{"formula": "Fe₃Ni₄Al₈", "sg": "Pm-3m", "case": "(211) surface plane", "xc": "r²SCAN", "surface energy [J/m2]": 2.2}
{"formula": "Th₄Ge₃Bi", "sg": "Pmmm", "case": "(001) surface plane", "xc": "r²SCAN+rVV10", "surface energy [J/m2]": 0.9}
{"formula": "YPd₆Sn", "sg": "Fm-3m", "case": "(110) surface plane", "xc": "r²SCAN", "surface energy [J/m2]": 1.5}
{"formula": "RbBe2(BO3)F2", "sg": "R32", "case": "(10-17) surface", "xc": "r²SCAN", "surface energy [J/m2]": 0.6}
{"formula": "Li₇AlNb₂O₁₀", "sg": "P-1", "case": "(1-10) surface plane", "xc": "r²SCAN", "surface energy [J/m2]": 1.0}
{"formula": "Ca₁₂Mg₆Sb₄As₂S₉", "sg": "C2/m", "case": "(010) surface plane", "xc": "r²SCAN+rVV10", "surface energy [J/m2]": 0.8}
{"formula": "Fe₅SiB₂", "sg": "I4/mcm", "case": "(103) surface plane", "xc": "r²SCAN", "surface energy [J/m2]": 2.5}
{"formula": "ScTiRh2SbTe", "sg": "P-4m2", "case": "(110) surface", "xc": "r²SCAN", "surface energy [J/m2]": 1.4}
{"formula": "ThRu₂P₂", "sg": "P3₂21", "case": "(10-12) surface plane", "xc": "r²SCAN", "surface energy [J/m2]": 1.7}
{"formula": "Ni₃AuN", "sg": "Cmcm", "case": "(130) surface plane, no spin", "xc": "r²SCAN", "surface energy [J/m2]": 1.2}
{"formula": "La4O5Te", "sg": "P-3m1", "case": "(01-12) surface", "xc": "r²SCAN", "surface energy [J/m2]": 0.5}
{"formula": "HfTi₂B₆", "sg": "R-3m", "case": "(11-23) surface plane", "xc": "r²SCAN", "surface energy [J/m2]": 3.1}
{"formula": "YNi₃Cu₂", "sg": "P6/mmm", "case": "(10-11) surface plane, no spin", "xc": "r²SCAN", "surface energy [J/m2]": 1.9}
{"formula": "ordered Na₀.₅Li₀.₅SnN", "sg": "Pmc2₁", "case": "(010) surface plane", "xc": "r²SCAN+rVV10", "surface energy [J/m2]": 0.9}
{"formula": "zirconium monogermanide", "sg": "Fm-3m", "case": "(100) surface plane", "xc": "r²SCAN", "surface energy [J/m2]": 1.0}
{"formula": "Zr5Si3C", "sg": "P63/mcm", "case": "(21-32) surface", "xc": "r²SCAN", "surface energy [J/m2]": 2.1}
{"formula": "Hf₃₂O₁₅N₃₂", "sg": "P1", "case": "(11-1) surface plane", "xc": "r²SCAN", "surface energy [J/m2]": 1.5}
{"formula": "HfTi₂Al", "sg": "I4/mmm", "case": "(114) surface plane", "xc": "r²SCAN", "surface energy [J/m2]": 2.1}
{"formula": "CdZnSn2N4", "sg": "I-4", "case": "(102) surface", "xc": "r²SCAN+rVV10", "surface energy [J/m2]": 1.8}
{"formula": "B₅O₃N₃", "sg": "P-62m", "case": "(11-21) surface plane", "xc": "r²SCAN", "remark": "may be polar", "surface energy [J/m2]": 1.9}
{"formula": "LaY₃Se₄", "sg": "P6₃/mmc", "case": "(10-12) surface plane", "xc": "r²SCAN+rVV10", "surface energy [J/m2]": 1.0}
{"formula": "V₃Ni₂Si", "sg": "Fd-3m", "case": "(100) surface plane", "xc": "r²SCAN", "surface energy [J/m2]": 2.4}
{"formula": "Nb₇As₂S₁₄", "sg": "P2₁", "case": "(010) surface plane", "xc": "r²SCAN", "surface energy [J/m2]": 0.1}
{"formula": "Dy₂Mn₂O₇", "sg": "Fd-3m", "case": "(111) surface plane", "xc": "r²SCAN", "remark": "may be polar", "surface energy [J/m2]": 1.5}